Simulation summary

Within DFT-r2SCAN, the monoclinic HfNb6Mo2 (20-3) surface [C2/m] is found to have a surface formation energy of 2.48 J/m2.

Within an optimally tuned hybrid with spin-orbit coupling, ilmenite-type zinc metatitanate [R-3] is found to have a calculated energy gap of 5.17 eV. Measurements on it find a band gap of 3.1 eV.